{"compound": "rutile stannic oxide", "space_group": "P4_2/mnm, #136", "system": "sulfur replacing oxygen (S_O)", "method": "HSE06", "d_NN(S–O) at q = +6 [angstrom]": 1.52, "off-centre displacement of the S atom at charge +6 [angstrom]": 1.77, "d_NN(S–O) at q = +4 [angstrom]": 1.60, "off-centre displacement of the S atom at charge +4 [angstrom]": 1.48, "d_NN(S–Sn) at q = 0 [angstrom]": 2.32, "off-centre displacement of the S atom at charge 0 [angstrom]": 0.47}